Computed values

[r²SCAN] Mn3RuPt12 intermetallic (P4/mmm, no. 123): electrons per atom (filled shells, Mn 3d) = 5.5, band centre from the Fermi level (filled shells, Mn 3d) = -2.87 eV, electrons per atom (filled shells, Ru 4d) = 7.0, band centre from the Fermi level (filled shells, Ru 4d) = -3.21 eV, electrons per atom (filled shells, Pt 5d) = 9.0, band centre from the Fermi level (filled shells, Pt 5d) = -3.50 eV
[r²SCAN] AlCm3S6 (Cmc21, no. 36): electrons per atom (filled shells, Al 3p) = 1.6, electrons per atom (filled shells, Cm 6d) = 1.8, electrons per atom (filled shells, Cm 5f) = 7.1, band centre from the valence band top (filled shells, Cm 5f) = -2.29 eV, electrons per atom (filled shells, S 3p) = 4.7, band centre from the valence band top (filled shells, S 3p) = -2.08 eV